BaPbW$_2$O$_6$ in No. 225 was studied in GGA-PBEsol, where its near-Fermi-level density of states (DOS, window half-width ≈ 0.4 eV) equals 0.377 states/eV per atom, its G$_{VRH}$ equals 66.74 GPa, its aggregate Young's modulus Y (VRH) equals 181.4 GPa, its ω$_{max}$(Γ) of the simulation cell equals 692.6 cm-1, its polycrystalline Poisson's ratio ν (Hill average) equals 0.359 and its isotropic aggregate V$_P$ equals 5.381 km s⁻¹.

Within r²SCAN, PtSi2 in Fm-3m is found to have an e-ph coupling constant of 0.488 and an electron mean free path at 300 K of 8.854 nm.

Within PET-OMAD-S (machine-learned potential), Pd$_3$Si$_2$ in No. 164 is found to have a lowest optical-branch frequency at the BZ center (negative for an imaginary mode) of 94.47 cm-1.

In2Al2PSbAs2 in Pm was studied in GGA-PBEsol, where its E$_f$ equals -0.24 eV atom⁻¹.

Within DFT-LDA, MoRhPt in No. 107 is found to have a ρλ along the c-axis of 15.86 10⁻¹⁶ Ω m².

CuCd$_2$GaS$_4$ in No. 82 was studied in DFT-LDA, where its lowest optical-branch frequency at the BZ center (negative for an imaginary mode) equals 60.93 cm-1.

MgCu$_2$GeTe$_3$Se in No. 8 was studied in r²SCAN, where its crystal density equals 5.293 g/cm3, its mean nearest-neighbour (NN) spacing equals 2.504 Å, its a-axis length equals 8.565 Å, its length of lattice vector b equals 8.570 Å, its unit cell dimension c equals 7.228 Å and its angle β between the conventional lattice vectors a and c equals 125.8 °.

Within r²SCAN, Ga$_3$AlN$_2$P$_2$ in No. 8 (remark: without LO-TO splitting) is found to have a top zone-centre optical mode of 571 cm-1.